- ordered W0.5Mo0.5Se0.5Te1.5, neutral tellurium vacancy (V_{Te}) (site 1 of 3) in a sheet, 36-atom cell: r²SCAN (remark: doubtful) E_vac − E_CBM 4.2 eV